Calculated properties

Crystal & Space group & System & Theory & Average lattice thermal conductivity at 300 K (BTE, r2SCAN) with the atomic mass of one element changed [W/mK] & Phonon thermal conductivity κph in the highest-κ direction at 300 K, from the Boltzmann equation with r2SCAN and a modified mass for one element [W/mK] & Smallest principal component of the lattice thermal conductivity tensor at 300 K from the Boltzmann transport equation with r²SCAN and a modified mass for one element [W/mK] & Ratio of κph along the most conductive direction to that along the least conductive at 300 K with one element assigned a different mass (Boltzmann transport, r²SCAN meta-GGA) & r2SCAN BTE isotope-pure κph at T = 300 K, averaged over directions, with one element assigned a different mass [W/mK] & r²SCAN BTE mode-averaged phonon linewidth normalized by frequency at 300 K with mass substitution on one element [%] \\
\hline
SrLu2O4 & Cmcm & temperature: 300, grain: 20, mass of: Lu, mass: 45.0 & Boltzmann equation in r2SCAN, with Lu's mass set to 45 & 9.84 & 14.05 & 7.60 & 1.85 & 9.87 & 1.52 \\